We ran PBEsol on CaAg<sub>2</sub>AlS<sub>4</sub> (space group I-42m, #121) (remark: without LO-TO splitting) and found that its highest Γ-point phonon frequency is 433 cm^-1.